Simulation summary

r2SCAN gives Cu8Ir8MgO48Sr15 (P1) a bulk modulus B0 of 130 GPa.
r2SCAN+rVV10 predicts that cubic RuTe2 (210) has an E_surf of 1.42 J/m².
r2SCAN gives orthorhombic MgN2Si a mean atomic volume of 10.6 Å^3/atom.
the study of adsorption in HSE06+D4 (starting from r2SCAN's structures) gives NiPSc2 (001) (Amm2) an energy of adsorption of hydrogen from D4-corrected HSE06 of -0.98 eV, a CO adsorption energy (HSE06+D4) of -2.08 eV and an E_ads(H) − E_ads(CO) (HSE06+D4) of 1.10 eV.